{"formula": "surface-hydroxylated m-ZrO2(-111) (4.5 OH_br/nm²)", "case": "surface Zr atom (bonded to 6 O, and to Br of the adsorbate; 1.7 Å below the adsorbate-free surface's top heavy atom) beside reacted HBr (split into Br (on Zr) and H (on O)), coverage 0.75 × 10¹⁴ cm⁻²", "xc": "r2SCAN on r2SCAN+rVV10 geometries", "remark": "other products may be lower", "Zr Bader charge (ground state) [e]": 2.61, "Bader charge on Zr in the core-hole state, including the charge of the hole [e]": 2.62}